Calculated properties

formula & space group & case & functional & remark & isotropic hyperfine interaction with the ²⁹Si nucleus [MHz] & anisotropic ²⁹Si hyperfine constant b (A∥ = a + 2b) [MHz] \\
\hline
Si (silicon) & - & Zn(Si) defect, charge 0, spin 1, about C3v symmetry, nucleus: Si with 1 Zn at 2.34 Å and 3 Si at 2.34 Å, 2.34 Å from the atom with the most spin & r²SCAN on HSE06 geometries & the ground state is unsure; sensitive to the k-mesh; rough, as it's sensitive to the k-mesh; the isotropic part lacks core polarization & 6.71 & 0.77 \\
alpha-quartz silica & #154 & Sn(Si)-F(i) associate, charge 0, spin 1/2, about C1 symmetry, nucleus: Si with 4 O at 1.59 to 1.68 Å, 1.68 Å from the atom with the most spin & r²SCAN on HSE06 geometries & HSE06, which gave the structure, may spread the hole too far; the isotropic part lacks core polarization & 24.9 & -0.53 \\